DFT results

Formula  Symmetry  System  Functional  Remark  Result
LiI  -  (001) slab, about 15 Å thick, with Ag for the outermost Li  PBEsol  -  E_vac − E_VBM 5.04 eV
NiMn  P4/mmm  -  r²SCAN+rVV10  doubtful  density of electronic states g(E) within roughly 0.4 eV on either side of the Fermi level 0.667 states/eV per atom
NbW2Mo  Cmm2  (010) surface, 4.5 Å film  r2SCAN  -  workfunction 4.54 eV
ordered Sn0.25Si0.75O2  Immm  -  r2SCAN  doubtful  mixing energy relative to SnO2 and SiO2 in the P42/mnm structure 131 meV atom⁻¹